Calculated properties

ωB97M-V/SMD//B3LYP-D4 run on third saddle point along the reaction path for In–As bond rupture by HCl in water-solvated InCl2(H2O)-AsH2 (cluster model for InAs), 3 further explicit waters, etchant at 1 mol/L, its parts already together, a path on which the metal first binds the new group; at this point: In-As breaks (remark: the vibrations don't confirm a saddle) finished: WBI(In–As_leaving) = 0.07, IAO partial charge of the central In = 1.20 e, IAO charge on the leaving As = 0.12 e
ωB97M-V/SMD//B3LYP-D4 run on the second transition state in the aqueous cleavage of the In-As bond of In(OH)2(H2O)-AsH2 (a cluster model of InAs) by HBr, 3 further explicit waters, etchant at 1 mol/L, its parts already together, a path on which the metal first binds the new group; at this point: 3 H transfers finished: WBI(In–As_leaving) = 0.75, IAO partial charge of the central In = 1.22 e, IAO charge on the leaving As = 0.10 e
ωB97M-V/SMD//B3LYP-D4 run on first intermediate in the cleavage of the In–As bond of the InAs cluster model In(OH)2(H2O)-AsH2 by HBr in aqueous solution, 3 further explicit waters, etchant at 1 mol/L, its parts already together, a path on which the metal first binds the new group; at this point: with the bond whole and a new group other than water on the metal finished: WBI(In–As_leaving) = 0.96, IAO partial charge of the central In = 1.12 e, IAO charge on the leaving As = -0.13 e, Wiberg bond index (WBI) for the new In-Br bond = 0.73
ωB97M-V/SMD//B3LYP-D4 run on the third transition state in the aqueous oxidation of the In-As bond of In(OH)2(H2O)-AsH2 (a cluster model of InAs) by H2O2, 3 further explicit waters, etchant at 1 mol/L, multistep oxidation; at this point: In-As breaks finished: WBI(In–As_leaving) = 0.14, IAO partial charge of the central In = 1.60 e, IAO charge on the leaving As = 0.62 e
ωB97M-V/SMD//B3LYP-D4 run on the first transition state in the aqueous cleavage of the In-As bond of In(OH)2(H2O)-AsH2 (a cluster model of InAs) by acid hydrolysis with H3O⁺, 3 further explicit waters, etchant at 1 mol/L, hydrolysis; at this point: 3 H transfers finished: WBI(In–As_leaving) = 0.82, IAO partial charge of the central In = 1.43 e, IAO charge on the leaving As = 0.13 e
ωB97M-V/SMD//B3LYP-D4 run on TS1 for In–As cleavage by H2SO4 in the InAs cluster model In(OH)2(H2O)-AsH2 in aqueous solution, 3 further explicit waters, etchant at 1 mol/L, its parts already together, a path on which the metal first binds the new group; at this point: In-O forms (remark: a structure keeps a stray imaginary mode) finished: WBI(In–As_leaving) = 1.05, IAO partial charge of the central In = 1.29 e, IAO charge on the leaving As = -0.04 e, Wiberg bond order of the In–O bond being formed = 0.11
ωB97M-V/SMD//B3LYP-D4 run on fourth transition state in the aqueous cleavage of the In-As bond of In(OH)2(H2O)-AsH2 (a cluster model of InAs) by HF2⁻, 3 further explicit waters, etchant at 1 mol/L, a path on which the metal first binds the new group; at this point: In-As breaks finished: WBI(In–As_leaving) = 0.08, IAO partial charge of the central In = 1.64 e, IAO charge on the leaving As = 0.13 e
ωB97M-V/SMD//B3LYP-D4 run on first transition state in the aqueous oxidation of the In-As bond of In(OH)2(H2O)-AsH2 (a cluster model of InAs) by Cl2, 3 further explicit waters, etchant at 1 mol/L, multistep oxidation; at this point: In-Cl forms, As-Cl forms and Cl-Cl breaks finished: WBI(In–As_leaving) = 0.88, IAO partial charge of the central In = 1.28 e, IAO charge on the leaving As = -0.08 e
ωB97M-V/SMD//B3LYP-D4 run on InAs model cluster In(OH)2(H2O)-AsH2 at the second transition state of its indium–arsenic bond scission by HF in aqueous medium, 3 further explicit waters, etchant at 1 mol/L, a path on which the metal first binds the new group; at this point: 3 H transfers finished: WBI(In–As_leaving) = 0.72, IAO partial charge of the central In = 1.41 e, IAO charge on the leaving As = 0.03 e
ωB97M-V/SMD//B3LYP-D4 run on first transition state encountered when liquid water cleaves the In-As bond of In(OH)2(H2O)-AsH2 (a cluster representing InAs), 3 further explicit waters, in pure water, hydrolysis; at this point: H transfer finished: WBI(In–As_leaving) = 0.73, IAO partial charge of the central In = 1.42 e, IAO charge on the leaving As = 0.07 e
ωB97M-V/SMD//B3LYP-D4 run on third saddle point along the reaction path for In–As bond rupture by H3PO4 in water-solvated InCl2(H2O)-AsH2 (cluster model for InAs), 3 further explicit waters, etchant at 1 mol/L, a path on which the metal first binds the new group; at this point: In-As breaks finished: WBI(In–As_leaving) = 0.10, IAO partial charge of the central In = 1.31 e, IAO charge on the leaving As = 0.14 e
ωB97M-V/SMD//B3LYP-D4 run on third transition state (TS3) on the pathway in which HF2⁻ attacks In(OH)2(H2O)-AsH2 (a cluster representing InAs) in water and cleaves its In–As bond, 3 further explicit waters, etchant at 1 mol/L, a path on which the metal first binds the new group; at this point: In-F forms finished: WBI(In–As_leaving) = 0.56, IAO partial charge of the central In = 1.45 e, IAO charge on the leaving As = 0.32 e, Wiberg bond order of the In–F bond being formed = 0.06
ωB97M-V/SMD//B3LYP-D4 run on first intermediate in the cleavage of the In–As bond of the InAs cluster model InCl2(H2O)-AsH2 by HCl in aqueous solution, 3 further explicit waters, etchant at 1 mol/L, its parts already together, a path on which the metal first binds the new group; at this point: with the bond whole and a new group other than water on the metal finished: WBI(In–As_leaving) = 0.94, IAO partial charge of the central In = 0.91 e, IAO charge on the leaving As = -0.13 e